Calculated properties

When lead on the tellurium site (Pb_Te) (site 4 of 5) in In7Te10 in No. 155 (1-in-20 replacement) is calculated with evGW@r2SCAN, the calculated widest gap in the density of states around EF is 1.765 eV and the calculated energy separation between the highest filled and lowest empty states is 1.765 eV.